[HSE06 on r2SCAN geometries] amorphous oxide with a metal composition of In:Ga:Zn = 4:1:1, O atom (bonded to 3 In; 3.45 Å from the defect) at interstitial H (charge -1; as a hydroxyl; nearest metals In at 2.6 Å, In at 2.7 Å, In at 2.8 Å, Zn at 3.2 Å and In at 3.2 Å) (remark: such values missed their lab check; a learned potential made the glass; it may ionize in a larger cell; metals trap two of the electrons, and in HSE06 such forms are almost never as stable as charge +1): ¹⁷O quadrupolar coupling constant C_Q = 5.28 MHz